Calculated properties

Formula & Symmetry & Case & Functional & Remark & Result \\
\hline
Hf$_{2}$PtNiSi$_{2}$ (hafnium platinum nickel silicide) & R3m & (11-20) slab, 4.2 Å slab & hybrid DFT (HSE06) & doubtful: it includes the strain energy of another functional's geometry & surface energy γ 2.2 J m⁻² \\
Ga$_{5}$Al$_{3}$N$_{6}$As$_{2}$ & P3m1 & neutral vacant N site (site 3 of 6), 48 atoms per supercell, pure elements as reference & SCAN+rVV10 & doubtful: it includes the strain energy of another functional's geometry & E$_{f}$ 1.2 eV \\
FrMnBr$_{3}$ (francium manganese bromide) & P6$_{3}$/mmc & Cl substituting for Br, substituted fraction x = 1/18 & MS0 & not the ground state & net spin magnetization integrated over the cell 30 Bohr magnetons; largest local magnetic moment (spin contribution) 4.534 Bohr magnetons \\
KAuS$_{3}$ (potassium gold sulfide) & C2/c & (001) slab, 10.3 Å slab & HISS & - & ionisation energy 5.7 eV \\